Calculated properties

Sn2GeSi (space group P21/m); hybrid DFT (HSE06); calculated lowest direct band-gap energy E$_{dir}$: 0.592 eV
Al$_2$InPSb$_2$ (space group P3m1, #156), (11$\bar{2}$0)-oriented surface, slab thickness = 4.3 Å; DFT (PBEsol); calculated lowest direct band-gap energy E$_{dir}$: 1.586 eV
PbTe$_4$Y$_2$ (space group C2/m, #12), (001)-oriented surface, slab thickness = 13.6 Å; HSE12+SOC; calculated lowest direct band-gap energy E$_{dir}$: 1.132 eV
ordered Mg$_{0.5}$Hg$_{0.5}$S (space group Cm, #8); sX-LDA; calculated lowest direct band-gap energy E$_{dir}$: 1.716 eV
GaIn$_3$P$_3$Sb (space group Amm2, #38), (010)-oriented surface, slab thickness = 8.4 Å; HISS; calculated lowest direct band-gap energy E$_{dir}$: 1.164 eV
MgO$_8$Sn$_7$ (space group Amm2, #38); r2SCAN+D3(BJ); calculated lowest direct band-gap energy E$_{dir}$: 1.958 eV
LiZnPO4 (space group I-4); hybrid DFT (HSE06); calculated lowest direct band-gap energy E$_{dir}$: 7.060 eV
Rb2LiAlF6 (space group P-3m1), (11-20) surface, 11.7 Å film; sX-LDA; calculated lowest direct band-gap energy E$_{dir}$: 8.007 eV
CdPSb (space group C2, #5), (100)-oriented surface, slab thickness = 8.8 Å; hybrid DFT (HSE06); calculated lowest direct band-gap energy E$_{dir}$: 1.206 eV
CdIn$_4$SSb$_4$ (space group R3m, #160), (11$\bar{2}$0)-oriented surface, slab thickness = 9.1 Å; DFT (PBEsol); calculated lowest direct band-gap energy E$_{dir}$: 0.915 eV
Cl$_2$INa (space group P6$_3$/mmc, #194); MS0; calculated lowest direct band-gap energy E$_{dir}$: 1.998 eV
Cu$_4$S$_4$Zr (space group I$\bar{4}$2m, #121), (001)-oriented surface, slab thickness = 21.4 Å; hybrid DFT (HSE06); calculated lowest direct band-gap energy E$_{dir}$: 2.694 eV
ordered In$_{0.5}$Ga$_{0.5}$Bi (space group I$\bar{4}$2d, #122), (110)-oriented surface, slab thickness = 6.9 Å; r2SCAN+rVV10; calculated lowest direct band-gap energy E$_{dir}$: 0.298 eV
Hf5S7Se3 (space group Cm); DFT (PBEsol); calculated lowest direct band-gap energy E$_{dir}$: 0.812 eV
YMoN3 (space group P21/m), (110) surface, 8.9 Å film; DFT (PBEsol); calculated lowest direct band-gap energy E$_{dir}$: 1.406 eV
AuCuS$_3$Se (space group P2$_1$/m, #11), (001)-oriented surface, slab thickness = 22.9 Å; hybrid DFT (HSE06); calculated lowest direct band-gap energy E$_{dir}$: 1.661 eV
Cs2CaCd2S4 (space group C2/m), (010) surface, 8.4 Å film; r2SCAN+D3(BJ); calculated lowest direct band-gap energy E$_{dir}$: 1.862 eV
CY$_2$ (space group Fd$\bar{3}$m, #227), (001)-oriented surface, slab thickness = 5.1 Å; hybrid DFT (HSE06) (remark: doubtful); calculated lowest direct band-gap energy E$_{dir}$: 0.254 eV
CuIn2AsS2 (space group I-4m2, tetragonal); HSE12; calculated lowest direct band-gap energy E$_{dir}$: 0.990 eV
Pb2Sn2SeTe3 (space group R-3m); HSE12; calculated lowest direct band-gap energy E$_{dir}$: 0.544 eV
KLiO (space group Cmce, #64), (001)-oriented surface, slab thickness = 6.4 Å; hybrid DFT (HSE06); calculated lowest direct band-gap energy E$_{dir}$: 2.980 eV
Al$_2$In$_2$NP$_3$ (space group P3m1, #156), (11$\bar{2}$0)-oriented surface, slab thickness = 9.6 Å; mTASK; calculated lowest direct band-gap energy E$_{dir}$: 1.813 eV
In2AlP3 (space group Cmc21), (110) surface, 8.0 Å film; HSE12; calculated lowest direct band-gap energy E$_{dir}$: 2.837 eV
Hf3PtSe8 (space group C2/m), sheet, 1 layer; HISS; calculated lowest direct band-gap energy E$_{dir}$: 1.565 eV